Calculated properties

- Sc3RhAl3Si2 (P-62m), Sn substituting for Al, 1 in 9: r²SCAN-L (remark: doubtful: it includes the strain energy of another functional's geometry) energy of substitution 1.21 eV
- MnPt14Pd (P4/mmm), neutral Pt vacancy (site 4 of 5), 32-atom cell, from the pure elements: BEEF-vdW (remark: doubtful: it includes the strain energy of another functional's geometry) defect formation energy 0.80 eV